Computed values

## wurtzite AlN, Li substituting for Al adjacent to C substituting for N (Li_Al–C_N), charge 0, spin 1/2, about Cs symmetry, nucleus: N with 4 Al at 1.86 to 1.88 Å, 2.79 Å from the atom with the most spin, mean of 2 alike
PBEsol on HSE06 geometries results
remark: this charge is never the stable one
a_iso(¹⁴N): 1.59 MHz
¹⁴N anisotropic hyperfine constant b (A∥ = a + 2b): 1.71 MHz
¹⁴N nuclear quadrupole coupling constant: 0.47 MHz
net unpaired spin inside the atomic Voronoi polyhedron: 0.030 electrons

## BN (F-43m), Be on B's site next to Mg on B's site, charge -1, spin 1/2, about Cs symmetry, nucleus: N with 4 B at 1.54 to 1.57 Å, 2.31 Å from the atom with the most spin, mean of 2 alike
hybrid DFT (HSE06) results
a_iso(¹⁴N): 6.81 MHz
¹⁴N anisotropic hyperfine constant b (A∥ = a + 2b): 3.71 MHz
¹⁴N nuclear quadrupole coupling constant: 0.40 MHz
electric field gradient asymmetry parameter: 0.50
net unpaired spin inside the atomic Voronoi polyhedron: 0.057 electrons
PAW-sphere s spin population of the atom: 0.003 electrons

## beta-Si3N4 (P6_3/m, hexagonal), P substituting for Si adjacent to Mg substituting for Si (P_Si–Mg_Si), charge +1, spin 1, about C1 symmetry, nucleus: N with 2 Si at 1.72 to 1.74 Å and 1 Mg at 1.98 Å, 3.17 Å from the atom with the most spin
r²SCAN on HSE06 geometries results
remark: in a test radical the isotropic part was over 25% off the all-electron value
a_iso(¹⁴N): 13.8 MHz
¹⁴N anisotropic hyperfine constant b (A∥ = a + 2b): 12.2 MHz

## wurtzite GaN (P63mc), Zn on Ga's site next to a vacancy of Ga, charge -1, spin 3/2, about C1 symmetry, nucleus: N with 3 Ga at 1.93 Å, 3.6 Å from the atom with the most spin
r²SCAN on HSE06 geometries results
remark: in a test radical the isotropic part was over 25% off the all-electron value
a_iso(¹⁴N): 19.4 MHz
¹⁴N anisotropic hyperfine constant b (A∥ = a + 2b): 12.0 MHz

## Si2N2O (Cmc21), B on Si's site next to N on O's site, charge +1, spin 1/2, about C1 symmetry, nucleus: N with 1 N at 1.53 Å and 3 Si at 1.77 to 1.83 Å, 1.53 Å from the atom with the most spin
PBEsol on HSE06 geometries results
a_iso(¹⁴N): -2.37 MHz
¹⁴N anisotropic hyperfine constant b (A∥ = a + 2b): 4.07 MHz
¹⁴N nuclear quadrupole coupling constant: 3.36 MHz
net unpaired spin inside the atomic Voronoi polyhedron: 0.059 electrons